DFT results

Task: estimate the HSE06 result for Zn on In's site next to Zn on In's site in bixbyite In2O3 in Ia-3 (charge -1, spin 1/2, on the In site with 6 O at a mean 2.18 Å and the In site with 6 O at a mean 2.19 Å, about C1 symmetry, nucleus: In with 6 O at 2.14 to 2.25 Å, 2.25 Å from the atom with the most spin) (remark: this charge is never the stable one; the isotropic part lacks core polarization).
Answer: indium-115 isotropic HFC constant -187 MHz and axial component of the ¹¹⁵In hyperfine tensor, (A∥ − a_iso)/2 -3.83 MHz